Calculated properties

| formula | system | method | remark | result |
|---|---|---|---|---|
| amorphous phase of InGaZnO4 (270 K/ps quench) | O atom (bonded to 1 In and 2 Ga; 3.24 Å from the defect) at interstitial H (charge +1; as a hydroxyl; nearest metals Ga at 2.4 Å, Zn at 2.6 Å, Ga at 2.6 Å, In at 2.7 Å and In at 2.7 Å) | LAK on r²SCAN geometries | such values missed their lab check; a learned potential made the glass | ¹⁷O quadrupolar coupling constant C_Q 4.45 MHz |
| fluorine-passivated Ge(100)-2×1 surface with one fluorine atom on each dimer atom | etch step (*Ge)2(*GeF)GeF + HF(g) → (*Ge)2GeF2 + *GeHF (HF breaking the Ge-Ge dimer bond), lateral cell size: 1.28 nm² | transition-state theory on r²SCAN+rVV10 | this method missed its lab check on barriers | log10(r/s⁻¹) for barrier crossing per vacant site from the gas at 1 Torr and 25 °C -9.8; log10(r/s⁻¹) for barrier crossing per vacant site from the gas at 1 Torr and 250 °C -4.2; log10(r/s⁻¹) for barrier crossing per vacant site from the gas at 1 Torr and 600 °C -1.1; log10 of the rate constant in s⁻¹ for reaction from the adsorbed state at 25 °C -7.7; log10 of the rate constant in s⁻¹ for reaction from the adsorbed state at 250 °C 1.2; log10 of the rate constant in s⁻¹ for reaction from the adsorbed state at 600 °C 5.9 |